Relaxed structures from a DFT study of Ir(CH2CHCH2)3 adsorbed on Ir(211) precovered with 7.7 NH per nm²

They can include metastable forms and reference structures, such as a clean host or a free molecule. Learned potentials proposed many of the starting structures, and made any amorphous part.

A slab (C9H29Ir121N14), relaxed in rev-vdW-DF2 with the first 60 atoms held:
173
Lattice="13.643 0 0 -2.7286 13.3674 0 0 0 27.5" pbc="T T F"
Ir 6.822 0 6
Ir -0.273 1.337 6
Ir 6.276 2.674 6
Ir -0.819 4.01 6
Ir 5.73 5.347 6
Ir -1.364 6.684 6
Ir 5.184 8.02 6
Ir -1.91 9.357 6
Ir 4.639 10.694 6
Ir -2.456 12.031 6
Ir 2.183 0.446 6.788
Ir 8.732 1.782 6.788
Ir 1.637 3.119 6.788
Ir 8.186 4.456 6.788
Ir 1.091 5.792 6.788
Ir 7.64 7.129 6.788
Ir 0.546 8.466 6.788
Ir 7.094 9.803 6.788
Ir 0 11.139 6.788
Ir 6.549 12.476 6.788
Ir 11.187 0.891 7.575
Ir 4.093 2.228 7.575
Ir 10.642 3.565 7.575
Ir 3.547 4.901 7.575
Ir 10.096 6.238 7.575
Ir 3.002 7.575 7.575
Ir 9.55 8.912 7.575
Ir 2.456 10.248 7.575
Ir 9.004 11.585 7.575
Ir 1.91 12.922 7.575
Ir 0 0 8.363
Ir 6.549 1.337 8.363
Ir -0.546 2.674 8.363
Ir 6.003 4.01 8.363
Ir -1.091 5.347 8.363
Ir 5.457 6.684 8.363
Ir -1.637 8.02 8.363
Ir 4.912 9.357 8.363
Ir -2.183 10.694 8.363
Ir 4.366 12.031 8.363
Ir 9.004 0.446 9.151
Ir 1.91 1.782 9.151
Ir 8.459 3.119 9.151
Ir 1.364 4.456 9.151
Ir 7.913 5.792 9.151
Ir 0.819 7.129 9.151
Ir 7.367 8.466 9.151
Ir 0.273 9.803 9.151
Ir 6.822 11.139 9.151
Ir -0.273 12.476 9.151
Ir 4.366 0.891 9.938
Ir 10.914 2.228 9.938
Ir 3.82 3.565 9.938
Ir 10.369 4.901 9.938
Ir 3.274 6.238 9.938
Ir 9.823 7.575 9.938
Ir 2.729 8.912 9.938
Ir 9.277 10.248 9.938
Ir 2.183 11.585 9.938
Ir 8.732 12.922 9.938
Ir 13.352 1.336 10.703
Ir 6.265 2.66 10.707
Ir 12.81 4.01 10.717
Ir 5.712 5.352 10.71
Ir 12.269 6.681 10.699
Ir 5.172 8.001 10.725
Ir 11.731 9.353 10.695
Ir 4.625 10.696 10.72
Ir 11.172 12.026 10.702
Ir 4.083 13.362 10.725
Ir 8.178 4.449 11.448
Ir 7.098 9.794 11.446
Ir 6.558 12.486 11.439
Ir 2.15 0.425 11.492
Ir 8.739 1.795 11.461
Ir 1.607 3.117 11.497
Ir 1.074 5.791 11.497
Ir 7.635 7.144 11.519
Ir 0.52 8.477 11.482
Ir -0.019 11.143 11.517
Ir 11.166 0.91 12.343
Ir 4.093 2.227 12.26
Ir 10.636 3.553 12.279
Ir 3.552 4.91 12.288
Ir 10.111 6.226 12.306
Ir 2.998 7.566 12.296
Ir 9.579 8.93 12.253
Ir 2.462 10.257 12.266
Ir 8.974 11.561 12.263
Ir 1.908 12.917 12.277
Ir 13.622 0.007 13.041
Ir 11.982 8.006 13.045
Ir 6.46 1.319 13.108
Ir -0.549 2.688 13.146
Ir 5.943 4.007 13.093
Ir 5.502 6.696 13.131
Ir 4.833 9.326 13.085
Ir 11.441 10.687 13.068
Ir 4.284 12.008 13.132
Ir -1.07 5.341 13.151
Ir 1.835 1.776 13.817
Ir 1.344 4.438 13.797
Ir 7.949 5.784 13.808
Ir 0.802 7.115 13.805
Ir 7.41 8.433 13.934
Ir 0.117 9.774 13.934
Ir 6.814 11.133 13.899
Ir -0.395 12.472 13.949
Ir 9.044 0.417 13.951
Ir 8.441 3.119 14.039
Ir 3.708 3.523 14.543
Ir 9.91 7.539 14.604
Ir 2.634 8.889 14.57
Ir 8.803 12.894 14.561
Ir 10.493 4.984 14.69
N 5.928 9.52 14.737
Ir 9.37 10.276 14.664
Ir 4.375 0.934 14.777
N 7.546 1.489 14.765
Ir 11.043 2.134 14.75
N 6.991 4.317 14.781
Ir 2.228 11.597 14.803
N 5.39 12.219 14.784
Ir 3.093 6.155 14.851
N 4.949 6.59 14.97
N 2.419 0.591 15.335
N 0.774 8.452 15.316
N 0.293 11.201 15.348
N 9.72 3.369 15.579
N 8.611 8.673 15.587
H 7.135 1.335 15.7
Ir -0.628 4.092 15.651
H 6.553 4.163 15.702
H 5.463 9.566 15.659
H 4.976 12.141 15.725
H 5.493 6.957 15.763
H -0.03 1.345 15.9
N 9.631 11.787 15.885
N 4.582 2.569 15.992
N 3.179 10.211 15.963
N 2.623 13.105 16.051
H 2.034 0.519 16.287
H 12 7.422 16.274
H 0.434 8.41 16.285
H -0.116 11.108 16.288
C 10.934 7.207 16.426
H 10.492 11.961 16.422
H 0.292 6.453 16.479
C 13.04 1.995 16.569
H 9.423 3.332 16.565
C 2.159 5.406 16.64
H 8.323 8.621 16.571
C 11.642 1.593 16.737
C 0.67 5.46 16.744
C 10.662 5.76 16.658
H 11.504 0.522 16.927
H 4.098 2.508 16.904
H 2.592 4.431 16.891
C 2.968 6.551 16.939
H 2.706 10.08 16.875
H 2.153 13.013 16.97
H 9.671 5.606 17.126
C 11.724 4.879 17.221
H 2.481 7.493 17.204
H 10.513 7.884 17.19
C 0.129 2.939 17.321
H 1.22 2.879 17.267
H 3.945 6.404 17.415
H 11.084 2.166 17.491
H 11.28 4.002 17.713
H 0.461 5.301 17.815
H 12.34 5.404 17.964
H -0.266 3.313 18.27

A slab (C9H29Ir121N14), relaxed in rev-vdW-DF2 with the first 60 atoms held:
173
Lattice="13.643 0 0 -2.7286 13.3674 0 0 0 27.5" pbc="T T F"
Ir 6.822 0 6
Ir -0.273 1.337 6
Ir 6.276 2.674 6
Ir -0.819 4.01 6
Ir 5.73 5.347 6
Ir -1.364 6.684 6
Ir 5.184 8.02 6
Ir -1.91 9.357 6
Ir 4.639 10.694 6
Ir -2.456 12.031 6
Ir 2.183 0.446 6.788
Ir 8.732 1.782 6.788
Ir 1.637 3.119 6.788
Ir 8.186 4.456 6.788
Ir 1.091 5.792 6.788
Ir 7.64 7.129 6.788
Ir 0.546 8.466 6.788
Ir 7.094 9.803 6.788
Ir 0 11.139 6.788
Ir 6.549 12.476 6.788
Ir 11.187 0.891 7.575
Ir 4.093 2.228 7.575
Ir 10.642 3.565 7.575
Ir 3.547 4.901 7.575
Ir 10.096 6.238 7.575
Ir 3.002 7.575 7.575
Ir 9.55 8.912 7.575
Ir 2.456 10.248 7.575
Ir 9.004 11.585 7.575
Ir 1.91 12.922 7.575
Ir 0 0 8.363
Ir 6.549 1.337 8.363
Ir -0.546 2.674 8.363
Ir 6.003 4.01 8.363
Ir -1.091 5.347 8.363
Ir 5.457 6.684 8.363
Ir -1.637 8.02 8.363
Ir 4.912 9.357 8.363
Ir -2.183 10.694 8.363
Ir 4.366 12.031 8.363
Ir 9.004 0.446 9.151
Ir 1.91 1.782 9.151
Ir 8.459 3.119 9.151
Ir 1.364 4.456 9.151
Ir 7.913 5.792 9.151
Ir 0.819 7.129 9.151
Ir 7.367 8.466 9.151
Ir 0.273 9.803 9.151
Ir 6.822 11.139 9.151
Ir -0.273 12.476 9.151
Ir 4.366 0.891 9.938
Ir 10.914 2.228 9.938
Ir 3.82 3.565 9.938
Ir 10.369 4.901 9.938
Ir 3.274 6.238 9.938
Ir 9.823 7.575 9.938
Ir 2.729 8.912 9.938
Ir 9.277 10.248 9.938
Ir 2.183 11.585 9.938
Ir 8.732 12.922 9.938
Ir 6.809 0.004 10.707
Ir 13.356 1.332 10.703
Ir 6.264 2.664 10.71
Ir 12.805 4.011 10.726
Ir 5.709 5.349 10.719
Ir 12.271 6.681 10.691
Ir 5.169 8 10.731
Ir 11.73 9.36 10.703
Ir 4.626 10.685 10.7
Ir 11.172 12.033 10.709
Ir 8.179 4.449 11.445
Ir 2.17 0.442 11.469
Ir 8.736 1.796 11.493
Ir 1.61 3.115 11.5
Ir 1.076 5.787 11.503
Ir 7.635 7.147 11.521
Ir 0.524 8.466 11.477
Ir 7.095 9.803 11.462
Ir 0.001 11.142 11.478
Ir 6.53 12.472 11.492
Ir 9.574 8.922 12.243
Ir 11.202 0.922 12.302
Ir 4.098 2.223 12.254
Ir 10.631 3.55 12.288
Ir 3.544 4.891 12.312
Ir 10.119 6.226 12.309
Ir 2.998 7.564 12.294
Ir 2.44 10.254 12.269
Ir 9.011 11.572 12.256
Ir 1.883 12.921 12.307
Ir 11.982 7.982 13.039
Ir 4.32 12.011 13.015
Ir 13.6 0.03 13.067
Ir 6.473 1.296 13.103
Ir 5.952 4.006 13.115
Ir 5.496 6.697 13.134
Ir 4.842 9.341 13.082
Ir 11.417 10.693 13.114
Ir -0.546 2.69 13.162
Ir -1.076 5.352 13.165
Ir 1.83 1.766 13.833
Ir 1.343 4.437 13.805
Ir 7.956 5.771 13.797
Ir 0.802 7.121 13.825
Ir 9.011 0.391 13.892
Ir 0.16 9.786 13.93
Ir 6.73 11.122 13.921
Ir -0.325 12.47 13.898
Ir 7.369 8.452 13.951
Ir 8.413 3.068 14.099
Ir 3.738 3.543 14.555
Ir 9.867 7.549 14.6
Ir 2.618 8.937 14.567
Ir 9.287 10.218 14.635
Ir 8.742 12.876 14.573
Ir 10.475 4.987 14.689
Ir 4.377 0.82 14.761
N 7.524 1.385 14.786
Ir 11.047 2.155 14.75
N 7.001 4.335 14.804
N 5.86 9.541 14.778
N -1.207 10.942 14.821
Ir 2.491 11.617 14.775
Ir 3.096 6.159 14.852
N 4.955 6.602 14.978
N 2.414 0.533 15.323
N 0.78 8.488 15.337
N 6.861 12.521 15.374
N 9.719 3.372 15.596
N 8.536 8.637 15.623
H 7.113 1.118 15.699
Ir -0.635 4.095 15.654
H 6.584 4.314 15.743
H 5.36 9.571 15.686
H -1.697 10.937 15.729
H 5.482 7.006 15.762
H -0.022 1.346 15.927
N 4.49 2.458 15.91
N 9.654 11.679 15.916
N 3.197 10.196 16.001
N 2.67 13.082 16.097
H 11.995 7.435 16.234
H 2.035 0.429 16.274
H 0.455 8.452 16.312
H 6.462 12.472 16.322
C 10.93 7.23 16.405
H 0.285 6.462 16.474
C 13.042 2.003 16.583
H 5.233 2.587 16.61
H 9.461 3.344 16.593
C 2.152 5.414 16.637
C 10.653 5.785 16.648
H 8.242 8.532 16.603
C 11.643 1.604 16.737
C 0.663 5.469 16.74
H 9.177 11.607 16.831
H 11.521 0.528 16.919
H 2.586 4.438 16.881
C 2.961 6.558 16.939
H 2.69 10.137 16.9
H 2.149 12.913 16.976
H 9.666 5.639 17.127
C 11.716 4.902 17.213
H 2.475 7.501 17.202
H 10.525 7.913 17.172
H 1.209 2.899 17.3
C 0.117 2.953 17.338
H 3.936 6.41 17.419
H 11.085 2.168 17.501
H 11.27 4.028 17.708
H 0.454 5.312 17.812
H 12.331 5.429 17.957
H -0.294 3.331 18.279

A slab (C9H29Ir121N14), relaxed in rev-vdW-DF2 with the first 60 atoms held:
173
Lattice="13.643 0 0 -2.7286 13.3674 0 0 0 27.5" pbc="T T F"
Ir 6.822 0 6
Ir -0.273 1.337 6
Ir 6.276 2.674 6
Ir -0.819 4.01 6
Ir 5.73 5.347 6
Ir -1.364 6.684 6
Ir 5.184 8.02 6
Ir -1.91 9.357 6
Ir 4.639 10.694 6
Ir -2.456 12.031 6
Ir 2.183 0.446 6.788
Ir 8.732 1.782 6.788
Ir 1.637 3.119 6.788
Ir 8.186 4.456 6.788
Ir 1.091 5.792 6.788
Ir 7.64 7.129 6.788
Ir 0.546 8.466 6.788
Ir 7.094 9.803 6.788
Ir 0 11.139 6.788
Ir 6.549 12.476 6.788
Ir 11.187 0.891 7.575
Ir 4.093 2.228 7.575
Ir 10.642 3.565 7.575
Ir 3.547 4.901 7.575
Ir 10.096 6.238 7.575
Ir 3.002 7.575 7.575
Ir 9.55 8.912 7.575
Ir 2.456 10.248 7.575
Ir 9.004 11.585 7.575
Ir 1.91 12.922 7.575
Ir 0 0 8.363
Ir 6.549 1.337 8.363
Ir -0.546 2.674 8.363
Ir 6.003 4.01 8.363
Ir -1.091 5.347 8.363
Ir 5.457 6.684 8.363
Ir -1.637 8.02 8.363
Ir 4.912 9.357 8.363
Ir -2.183 10.694 8.363
Ir 4.366 12.031 8.363
Ir 9.004 0.446 9.151
Ir 1.91 1.782 9.151
Ir 8.459 3.119 9.151
Ir 1.364 4.456 9.151
Ir 7.913 5.792 9.151
Ir 0.819 7.129 9.151
Ir 7.367 8.466 9.151
Ir 0.273 9.803 9.151
Ir 6.822 11.139 9.151
Ir -0.273 12.476 9.151
Ir 4.366 0.891 9.938
Ir 10.914 2.228 9.938
Ir 3.82 3.565 9.938
Ir 10.369 4.901 9.938
Ir 3.274 6.238 9.938
Ir 9.823 7.575 9.938
Ir 2.729 8.912 9.938
Ir 9.277 10.248 9.938
Ir 2.183 11.585 9.938
Ir 8.732 12.922 9.938
Ir 6.809 0.001 10.706
Ir 13.357 1.333 10.703
Ir 6.266 2.666 10.709
Ir 12.806 4.011 10.721
Ir 5.708 5.348 10.715
Ir 12.27 6.683 10.703
Ir 5.179 7.998 10.718
Ir -1.908 9.35 10.715
Ir 4.621 10.685 10.699
Ir 11.173 12.032 10.706
Ir 8.183 4.451 11.447
Ir 0.54 8.469 11.442
Ir 2.168 0.45 11.464
Ir 8.738 1.794 11.491
Ir 1.612 3.115 11.5
Ir 1.079 5.786 11.491
Ir 7.631 7.145 11.522
Ir 7.076 9.798 11.476
Ir -0.004 11.152 11.458
Ir 6.531 12.47 11.492
Ir 9.578 8.913 12.248
Ir 11.201 0.916 12.296
Ir 4.099 2.225 12.253
Ir 10.629 3.547 12.29
Ir 3.547 4.893 12.309
Ir 10.118 6.231 12.332
Ir 2.996 7.568 12.305
Ir 2.41 10.258 12.284
Ir 9.008 11.57 12.254
Ir 1.89 12.928 12.305
Ir 4.312 12.007 13.024
Ir 13.604 0.029 13.064
Ir 6.474 1.293 13.093
Ir 5.954 4.002 13.116
Ir 12.554 5.314 13.141
Ir 5.493 6.688 13.13
Ir 11.956 7.986 13.145
Ir 4.839 9.336 13.082
Ir 11.398 10.707 13.113
Ir -0.54 2.691 13.152
Ir 1.833 1.774 13.831
Ir 1.347 4.438 13.815
Ir 7.942 5.76 13.801
Ir 0.847 7.112 13.793
Ir 9.02 0.389 13.885
Ir 7.372 8.441 13.923
Ir 0.24 9.848 13.895
Ir 6.726 11.127 13.931
Ir -0.318 12.501 13.888
Ir 8.4 3.059 14.091
Ir 3.738 3.551 14.56
Ir 2.662 8.934 14.561
Ir 9.285 10.211 14.636
Ir 8.755 12.869 14.577
Ir 11.077 2.13 14.747
Ir 10.474 4.955 14.702
Ir 9.814 7.521 14.668
Ir 2.355 11.599 14.749
Ir 4.37 0.849 14.759
N 7.525 1.367 14.774
N 6.996 4.325 14.814
Ir 3.079 6.191 14.842
N -0.504 8.194 14.766
N 5.891 9.519 14.769
N -1.183 10.965 14.793
N 4.959 6.552 14.984
N 2.409 0.548 15.329
N 6.872 12.529 15.379
N 9.725 3.315 15.575
Ir -0.659 4.13 15.649
N 8.483 8.658 15.619
H 7.085 1.051 15.666
H -0.859 8.165 15.727
H 5.503 9.438 15.716
H -1.65 10.949 15.712
H 6.575 4.304 15.75
H 5.499 6.933 15.773
H 0.023 1.403 15.913
N 4.49 2.471 15.925
N 9.667 11.672 15.919
N 2.768 10.181 16.029
N 2.781 13.1 16.007
H 2.017 0.429 16.273
H 6.481 12.5 16.33
H 0.269 6.545 16.419
C 13.079 2.043 16.579
H 5.264 2.61 16.59
H 9.468 3.285 16.573
C 2.112 5.49 16.636
C 10.603 7.116 16.595
H 8.17 8.554 16.594
C 11.691 1.603 16.736
C 0.618 5.545 16.711
C 10.508 5.635 16.711
H 11.643 7.457 16.709
H 3.401 10.263 16.837
H 9.184 11.606 16.831
H 11.607 0.524 16.916
H 2.553 4.528 16.917
C 2.894 6.658 16.913
H 2.325 12.949 16.924
H 9.534 5.334 17.14
H 2.375 7.597 17.125
C 11.668 4.864 17.243
C 0.148 3.002 17.327
H 1.24 2.966 17.266
H 9.991 7.654 17.34
H 3.862 6.548 17.418
H 11.113 2.145 17.5
H 11.33 3.964 17.775
H 0.393 5.417 17.783
H 12.268 5.464 17.941
H -0.25 3.377 18.274

A slab (C9H29Ir121N14), relaxed in rev-vdW-DF2 with the first 60 atoms held:
173
Lattice="13.643 0 0 -2.7286 13.3674 0 0 0 27.5" pbc="T T F"
Ir 6.822 0 6
Ir -0.273 1.337 6
Ir 6.276 2.674 6
Ir -0.819 4.01 6
Ir 5.73 5.347 6
Ir -1.364 6.684 6
Ir 5.184 8.02 6
Ir -1.91 9.357 6
Ir 4.639 10.694 6
Ir -2.456 12.031 6
Ir 2.183 0.446 6.788
Ir 8.732 1.782 6.788
Ir 1.637 3.119 6.788
Ir 8.186 4.456 6.788
Ir 1.091 5.792 6.788
Ir 7.64 7.129 6.788
Ir 0.546 8.466 6.788
Ir 7.094 9.803 6.788
Ir 0 11.139 6.788
Ir 6.549 12.476 6.788
Ir 11.187 0.891 7.575
Ir 4.093 2.228 7.575
Ir 10.642 3.565 7.575
Ir 3.547 4.901 7.575
Ir 10.096 6.238 7.575
Ir 3.002 7.575 7.575
Ir 9.55 8.912 7.575
Ir 2.456 10.248 7.575
Ir 9.004 11.585 7.575
Ir 1.91 12.922 7.575
Ir 0 0 8.363
Ir 6.549 1.337 8.363
Ir -0.546 2.674 8.363
Ir 6.003 4.01 8.363
Ir -1.091 5.347 8.363
Ir 5.457 6.684 8.363
Ir -1.637 8.02 8.363
Ir 4.912 9.357 8.363
Ir -2.183 10.694 8.363
Ir 4.366 12.031 8.363
Ir 9.004 0.446 9.151
Ir 1.91 1.782 9.151
Ir 8.459 3.119 9.151
Ir 1.364 4.456 9.151
Ir 7.913 5.792 9.151
Ir 0.819 7.129 9.151
Ir 7.367 8.466 9.151
Ir 0.273 9.803 9.151
Ir 6.822 11.139 9.151
Ir -0.273 12.476 9.151
Ir 4.366 0.891 9.938
Ir 10.914 2.228 9.938
Ir 3.82 3.565 9.938
Ir 10.369 4.901 9.938
Ir 3.274 6.238 9.938
Ir 9.823 7.575 9.938
Ir 2.729 8.912 9.938
Ir 9.277 10.248 9.938
Ir 2.183 11.585 9.938
Ir 8.732 12.922 9.938
Ir 6.815 0.003 10.716
Ir 13.358 1.341 10.692
Ir 6.263 2.663 10.706
Ir 12.808 4.012 10.72
Ir 5.711 5.351 10.711
Ir 12.271 6.681 10.692
Ir 5.171 8.001 10.724
Ir 11.728 9.36 10.703
Ir 4.627 10.692 10.71
Ir 11.17 12.026 10.708
Ir 8.179 4.448 11.449
Ir 7.093 9.795 11.449
Ir 2.153 0.437 11.488
Ir 8.741 1.796 11.462
Ir 1.608 3.116 11.501
Ir 1.077 5.788 11.503
Ir 7.638 7.145 11.515
Ir 0.525 8.47 11.477
Ir -0.009 11.141 11.483
Ir 6.537 12.479 11.457
Ir 11.16 0.912 12.328
Ir 4.096 2.229 12.257
Ir 10.636 3.55 12.285
Ir 3.547 4.907 12.292
Ir 10.118 6.222 12.309
Ir 2.996 7.564 12.295
Ir 9.579 8.92 12.252
Ir 2.442 10.256 12.272
Ir 8.981 11.565 12.271
Ir 1.889 12.916 12.291
Ir 13.603 0.036 13.032
Ir 11.986 7.984 13.037
Ir 6.465 1.317 13.102
Ir 5.939 4.008 13.093
Ir 5.504 6.693 13.133
Ir 4.828 9.322 13.078
Ir 11.411 10.694 13.131
Ir 4.285 12.011 13.118
Ir -0.543 2.691 13.154
Ir -1.064 5.347 13.162
Ir 1.831 1.778 13.844
Ir 1.354 4.436 13.805
Ir 7.952 5.779 13.804
Ir 0.797 7.119 13.824
Ir 7.4 8.415 13.925
Ir 0.16 9.796 13.942
Ir 6.811 11.121 13.896
Ir -0.315 12.48 13.917
Ir 9.08 0.439 13.977
Ir 8.445 3.122 14.031
Ir 3.721 3.524 14.555
Ir 9.894 7.542 14.603
Ir 2.619 8.908 14.559
Ir 8.834 12.872 14.575
Ir 10.496 4.982 14.69
N 5.917 9.514 14.729
Ir 9.273 10.251 14.664
Ir 4.387 0.898 14.78
N 7.555 1.489 14.759
Ir 11.073 2.117 14.76
N 6.994 4.316 14.778
N -1.208 10.946 14.836
Ir 2.263 11.588 14.758
N 5.415 12.236 14.767
Ir 3.099 6.161 14.855
N 4.958 6.587 14.973
N 2.438 0.558 15.338
N 0.777 8.481 15.336
N 9.737 3.353 15.567
N 8.554 8.622 15.612
H 7.15 1.359 15.698
Ir -0.619 4.104 15.658
H 6.564 4.172 15.703
H 5.46 9.542 15.655
H 4.975 12.14 15.693
H 5.506 6.944 15.766
H -1.64 10.893 15.767
H 0.002 1.361 15.928
N 4.599 2.532 15.967
N 3.148 10.223 15.967
N 9.341 11.678 16.021
N 2.562 13.036 16.068
H 2.051 0.446 16.286
H 12.005 7.425 16.26
H 0.461 8.446 16.315
C 10.938 7.217 16.417
H 0.299 6.47 16.482
C 13.062 2.013 16.586
H 9.44 3.316 16.553
C 2.164 5.42 16.646
H 8.253 8.524 16.59
C 11.668 1.599 16.75
C 10.663 5.77 16.655
C 0.675 5.478 16.751
H 11.551 0.528 16.95
H 4.2 2.487 16.918
H 2.594 4.443 16.895
C 2.978 6.561 16.942
H 2.657 10.124 16.873
H 8.867 11.611 16.934
H 2.086 12.901 16.978
H 9.672 5.618 17.124
C 11.726 4.892 17.221
H 2.497 7.507 17.207
H 10.523 7.896 17.183
H 1.23 2.912 17.294
C 0.138 2.964 17.34
H 3.956 6.41 17.416
H 11.1 2.171 17.498
H 11.282 4.013 17.711
H 0.464 5.324 17.822
H 12.338 5.418 17.967
H -0.267 3.339 18.284

A slab (C9H29Ir121N14), relaxed in rev-vdW-DF2 with the first 60 atoms held:
173
Lattice="13.643 0 0 -2.7286 13.3674 0 0 0 27.5" pbc="T T F"
Ir 6.822 0 6
Ir -0.273 1.337 6
Ir 6.276 2.674 6
Ir -0.819 4.01 6
Ir 5.73 5.347 6
Ir -1.364 6.684 6
Ir 5.184 8.02 6
Ir -1.91 9.357 6
Ir 4.639 10.694 6
Ir -2.456 12.031 6
Ir 2.183 0.446 6.788
Ir 8.732 1.782 6.788
Ir 1.637 3.119 6.788
Ir 8.186 4.456 6.788
Ir 1.091 5.792 6.788
Ir 7.64 7.129 6.788
Ir 0.546 8.466 6.788
Ir 7.094 9.803 6.788
Ir 0 11.139 6.788
Ir 6.549 12.476 6.788
Ir 11.187 0.891 7.575
Ir 4.093 2.228 7.575
Ir 10.642 3.565 7.575
Ir 3.547 4.901 7.575
Ir 10.096 6.238 7.575
Ir 3.002 7.575 7.575
Ir 9.55 8.912 7.575
Ir 2.456 10.248 7.575
Ir 9.004 11.585 7.575
Ir 1.91 12.922 7.575
Ir 0 0 8.363
Ir 6.549 1.337 8.363
Ir -0.546 2.674 8.363
Ir 6.003 4.01 8.363
Ir -1.091 5.347 8.363
Ir 5.457 6.684 8.363
Ir -1.637 8.02 8.363
Ir 4.912 9.357 8.363
Ir -2.183 10.694 8.363
Ir 4.366 12.031 8.363
Ir 9.004 0.446 9.151
Ir 1.91 1.782 9.151
Ir 8.459 3.119 9.151
Ir 1.364 4.456 9.151
Ir 7.913 5.792 9.151
Ir 0.819 7.129 9.151
Ir 7.367 8.466 9.151
Ir 0.273 9.803 9.151
Ir 6.822 11.139 9.151
Ir -0.273 12.476 9.151
Ir 4.366 0.891 9.938
Ir 10.914 2.228 9.938
Ir 3.82 3.565 9.938
Ir 10.369 4.901 9.938
Ir 3.274 6.238 9.938
Ir 9.823 7.575 9.938
Ir 2.729 8.912 9.938
Ir 9.277 10.248 9.938
Ir 2.183 11.585 9.938
Ir 8.732 12.922 9.938
Ir 6.805 0 10.689
Ir 13.35 1.342 10.705
Ir 6.259 2.672 10.719
Ir 12.813 4.008 10.721
Ir 5.711 5.342 10.712
Ir 12.264 6.675 10.707
Ir 5.174 8.011 10.71
Ir 11.715 9.362 10.704
Ir 4.61 10.69 10.715
Ir 11.177 12.026 10.712
Ir 8.176 4.452 11.434
Ir 7.072 9.8 11.448
Ir 2.163 0.438 11.492
Ir 8.703 1.777 11.505
Ir 1.63 3.12 11.457
Ir 1.08 5.788 11.465
Ir 7.612 7.149 11.549
Ir 0.515 8.463 11.479
Ir -0.003 11.135 11.45
Ir 6.522 12.473 11.493
Ir 11.203 0.896 12.253
Ir 4.088 2.231 12.284
Ir 10.634 3.564 12.313
Ir 3.521 4.896 12.326
Ir 10.088 6.241 12.299
Ir 2.99 7.574 12.31
Ir 9.57 8.92 12.268
Ir 2.446 10.229 12.283
Ir 9.003 11.588 12.293
Ir 1.909 12.921 12.267
Ir 13.616 0 13.072
Ir 6.546 1.29 13.087
Ir 12.492 5.362 13.147
Ir 5.432 6.667 13.071
Ir 11.984 8.042 13.076
Ir 4.855 9.335 13.124
Ir 4.346 12.064 13.086
Ir 13.038 2.641 13.17
Ir 5.94 3.975 13.191
Ir 11.405 10.702 13.174
Ir 8.972 0.413 13.832
Ir 1.893 1.759 13.819
Ir 8.42 3.116 13.806
Ir 7.878 5.741 13.817
Ir 0.806 7.184 13.811
Ir 0.264 9.774 13.828
Ir 6.763 11.118 13.795
Ir 1.369 4.47 13.917
Ir -0.226 12.535 13.852
Ir 7.358 8.379 13.976
Ir 4.384 0.815 14.629
Ir 10.829 2.198 14.636
Ir 9.841 7.559 14.636
Ir 2.23 11.671 14.613
Ir 3.815 3.59 14.722
Ir 10.43 4.854 14.74
Ir 3.377 6.196 14.736
Ir 2.68 8.935 14.712
Ir 9.276 10.258 14.683
Ir 8.723 12.914 14.652
N 0.546 2.833 14.815
N 7.087 4.2 14.848
N -0.014 5.674 14.799
N 5.943 9.572 14.782
N -1.042 10.959 14.796
N 10.021 0.622 15.577
H -0.408 5.589 15.744
N 8.526 8.672 15.652
H 5.545 9.454 15.723
H 0.152 2.783 15.763
H 6.718 4.083 15.798
H -1.411 10.911 15.752
N 4.458 2.181 15.927
N 3.554 7.7 15.937
N 10.446 6.336 15.992
N 2.684 10.439 15.973
N 9.263 11.662 16.041
N 11.028 3.508 16.089
N 3.537 4.885 16.206
H 9.664 0.538 16.543
H 6.936 1.326 16.533
H 5.036 12.304 16.463
H 8.22 8.569 16.628
H 4.327 5.025 16.86
H 3.159 10.518 16.881
H 4.497 2.212 16.951
H 10.472 3.404 16.953
H 10.267 6.32 17.003
H 3.458 7.671 16.959
H 8.792 11.577 16.953
H 8.394 2.296 17.098
H 6.505 11.446 17.157
C 7.531 1.684 17.378
C 5.555 11.954 17.36
H 3.022 12.719 18.03
H 11.065 0.667 18.176
C 4.81 11.573 18.517
C 6.911 1.887 18.639
H 5.859 1.634 18.789
C 3.653 12.347 18.845
Ir 8.24 0.183 18.881
C 10.396 0.732 19.039
H 5.201 10.83 19.219
H 7.698 11.927 19.343
H 10.486 1.664 19.603
H 8.608 2.808 19.647
C 7.354 12.891 19.736
C 7.738 2.158 19.765
H 3.13 12.137 19.781
H 7.279 2.173 20.755
C 6.398 12.922 20.795
H 6.073 11.975 21.231
H 9.106 0.403 21.481
